Computed values

At the r²SCAN+rVV10 level, acetic acid adsorbed on hydroxylated α-Al2O3(1-102), with 4.1 terminal OH and 4.1 bridging OH per nm² (coverage 0.82 per nm², intact) (remark: a bond of the surface opens) shows a shortest bond from adsorbate O to surface Al of 1.78 Å, a shortest bond from adsorbate C to surface O of 1.43 Å, a H-bond distance (shortest), adsorbate O-H donor, H···O acceptor of 1.65 Å, a largest-magnitude change in C-O bond length on adsorption (signed) of 0.155 Å, a largest-magnitude change in O-H bond length on adsorption (signed) of 0.036 Å and a largest C-C bond length change, adsorbed minus free molecule of 0.023 Å.
According to rev-vdW-DF2, O₂ on θ-CuAl₂(101), Al/Cu termination (remark: some starts fell apart, so it may be short-lived) has a shortest O–Al bond length between adsorbate and surface of 1.78 Å, a shortest O–Cu bond length between adsorbate and surface of 2.04 Å and an intra-adsorbate O–O bond length of 1.53 Å.